When Mg2LaTaO6 (space group R-3) is calculated with PBE0@PBE, the theoretical widest DOS gap near the Fermi level E_F is 6.905 eV and the theoretical HOMO-LUMO gap is 6.905 eV. When CsKPbO3 (space group P2_1/m) is calculated with PBE+D3 (remark: doubtful), the hole effective mass m_h* harmonically averaged over directions is 2.069 m0. When the (001) surface of rock-salt CaTe (space group Fm-3m) (15.7 Å film) is calculated with PBEsol+D3(BJ) (remark: doubtful: it includes the strain energy of another functional's geometry), the surface formation energy is 0.6 J/m². We ran LDA on the (11-20) facet of Si3Ge2Sn (space group P3m1) (film thickness: 8.1 Å, termination: H) (remark: doubtful: it includes the strain energy of another functional's geometry) and found that its surface energy γ relative to the bulk crystal and gas-phase H2 is 0.053 J/m².